Computed values

At the PET-OMat-S+D3(BJ) (machine-learned potential) level, Ga2In2P3As (R3m) (biaxially strained by -1.5% in the (0001) plane) shows a total energy per atom referenced to zero strain of 4.873 meV per atom and a ⟨σ∥⟩ (tension positive) of -2.194 GPa. As measured, SnO (P4/nmm) has a band gap of 0.7 eV. At the PBE+rVV10L level, α-SnO (remark: doubtful: so small a gap may close between the k-points) shows a calculated band gap Eg of 0.06 eV. According to PBEsol, GeSi2 (P3m1) (ε_[0001] = +1%, uniaxial) has a mean transverse strain ε_trans of -0.165 %. According to PBE, AlNiLa2O6 (P4/mmm) (remark: doubtful) has a density of states within about 0.2 eV of the Fermi energy of 0.098 states/eV per atom, a degree of spin polarisation around EF of 2.40 % and a largest atomic spin magnetic moment of 0.228 μB. According to HSE06+D3(BJ), CuP2 (P21/c) (+2.4% uniaxial strain along [010], other dimensions held) has a calculated minimum direct band gap of 1.511 eV. In the lab, unstrained AlScO3 (perovskite, Pnma) shows a density of 4.28 g/cm³. At the PBEsol level, AlScO3 (R3c) (biaxially strained by +3% in the (0001) plane) shows a unit-cell parameter a of 5.222 angstrom, a c-axis length of 12.85 angstrom, a ρ of 3.938 g/cm³, a mean NN distance of 1.948 angstrom, a minimum first-shell distance around Al of 1.910 angstrom and a d_max from Al to its first coordination shell of 1.988 angstrom. According to PBE+U, SnMn5La3O14 (P321) has a volume per atom of 14.1 A^3/atom. At the PBEsol level, B4PN3 (P-43m) shows a volume per atom of 7.3 A^3/atom.